When Tl2GeSe3 (P-1) is calculated with TPSSh, the computed band gap Eg is 1.75 eV. As measured, it has a band gap of 1.7 eV (triclinic).
When Zr2IrPd3Si4 (P-4m2, No. 115) (at the lattice parameters of Zr2IrNi3Si4) is calculated with GGA-PBEsol, the computed band gap Eg is 0.00 eV.
When TiNbAs (P4/nmm, No. 129) (at the lattice parameters of TiNbSb) is calculated with HSE, the computed band gap Eg is 0.00 eV.
When ordered Sn0.5Si6.5C (P-42m, No. 111) is calculated with HSE, the computed band gap Eg is 0.00 eV.
When TaMoSSe3 (P-3m1, No. 164) (at p = 8 GPa) is calculated with HISS, the computed band gap Eg is 0.00 eV.
When C10H7F2N3O (P-1, No. 2) (at p = 1.5 GPa) is calculated with rVV10, the computed band gap Eg is 2.85 eV.
We ran SCAN on SiGe2N4 (P21/m, No. 11) and found that its computed band gap Eg is 3.32 eV.
We ran DD-RSH-CAM on Na2SnMoN4 (I-4, No. 82) and found that its computed band gap Eg is 3.41 eV.